Simulation summary

Within PBE+D3(BJ), a two-dimensional (2D) nanosheet of 3R-MoS2 (R3m) (2L) is found to have a nearest-neighbor distance averaged over all atoms of 2.400 Å, a thickness d from the bottommost to the topmost atom of 9.158 Å and a mean interlayer d-spacing of 6.025 Å.
the Pt3S2Se4(010) surface (C2/m) (film 5.6 angstroms in thickness) was studied in PBEsol, where its nearest-neighbor distance averaged over all atoms equals 2.385 Å, its slab thickness d between the centres of the outermost atoms equals 3.458 Å and its closest atom–atom distance equals 2.284 Å.
the fluorite CdF2(111) surface (film 12.7 angstroms in thickness) was studied in PBE, where its nearest-neighbor distance averaged over all atoms equals 2.379 Å, its slab thickness d between the centres of the outermost atoms equals 11.16 Å and its closest atom–atom distance equals 2.378 Å.
the Zr2NC(11-20) surface (R-3m) (film 9.8 angstroms in thickness) was studied in PBEsol, where its nearest-neighbor distance averaged over all atoms equals 2.217 Å, its slab thickness d between the centres of the outermost atoms equals 8.109 Å and its closest atom–atom distance equals 2.170 Å.
the Nb2AlC MAX phase(11-20) surface (P63/mmc) (film 7.8 angstroms in thickness) was studied in PBE, where its nearest-neighbor distance averaged over all atoms equals 2.294 Å, its slab thickness d between the centres of the outermost atoms equals 6.219 Å and its closest atom–atom distance equals 2.075 Å.
the ZrSiO4(110) surface (I41/amd) (film 7.0 angstroms in thickness) was studied in r²SCAN, where its nearest-neighbor distance averaged over all atoms equals 1.719 Å, its slab thickness d between the centres of the outermost atoms equals 6.548 Å and its closest atom–atom distance equals 1.625 Å.
the InAlN2(110) surface (I-42d) (film 8.3 angstroms in thickness) was studied in PBEsol, where its nearest-neighbor distance averaged over all atoms equals 1.916 Å, its slab thickness d between the centres of the outermost atoms equals 7.008 Å and its closest atom–atom distance equals 1.798 Å.
Within PBEsol, the FeCo2Si6(10-10) surface (P-3m1) (film 6.5 angstroms in thickness) (remark: doubtful) is found to have a nearest-neighbor distance averaged over all atoms of 2.255 Å, a slab thickness d between the centres of the outermost atoms of 5.368 Å and a closest atom–atom distance of 2.241 Å.
Within PBE, the FeBC(10-10) surface (P63mc) (film 9.4 angstroms in thickness) is found to have a nearest-neighbor distance averaged over all atoms of 1.742 Å, a slab thickness d between the centres of the outermost atoms of 8.632 Å and a closest atom–atom distance of 1.504 Å.
Within PBE, the HfNbAl6(010) surface (C2/m) (film 7.8 angstroms in thickness) is found to have a nearest-neighbor distance averaged over all atoms of 2.691 Å, a slab thickness d between the centres of the outermost atoms of 6.028 Å and a closest atom–atom distance of 2.650 Å.
the bcc K(110) surface (film 18.7 angstroms in thickness) was studied in PBE, where its nearest-neighbor distance averaged over all atoms equals 4.539 Å, its slab thickness d between the centres of the outermost atoms equals 14.94 Å and its closest atom–atom distance equals 4.539 Å.
Within PBEsol, a (100) slab of stishovite (SiO2) (P42/mnm) (film 8.4 angstroms in thickness) is found to have a nearest-neighbor distance averaged over all atoms of 1.743 Å, a slab thickness d between the centres of the outermost atoms of 8.126 Å and a closest atom–atom distance of 1.701 Å.
Within PBE+D3(BJ), a sheet of SnSSe (P3m1) (2 layers) is found to have a nearest-neighbor distance averaged over all atoms of 2.642 Å, a thickness d from the bottommost to the topmost atom of 9.089 Å and a mean interlayer d-spacing of 6.059 Å.
Within PBE+D3(BJ), a two-dimensional (2D) nanosheet of SnGeSb4Se8 (Cm) (2L) is found to have a nearest-neighbor distance averaged over all atoms of 2.778 Å, a thickness d from the bottommost to the topmost atom of 23.56 Å and a mean interlayer d-spacing of 13.04 Å.
A two-dimensional (2D) nanosheet of SbInSeTe2 (R3m) (3L) was studied in PBE+D3(BJ), where its nearest-neighbor distance averaged over all atoms equals 2.931 Å, its thickness d from the bottommost to the topmost atom equals 26.11 Å and its mean interlayer d-spacing equals 9.656 Å.
The (110) surface of B2 LuAu (Pm-3m) (10.0 Å film) was studied in PBE, where its nearest-neighbor distance averaged over all atoms equals 2.966 Å, its slab thickness d between the centres of the outermost atoms equals 7.489 Å and its closest atom–atom distance equals 2.932 Å.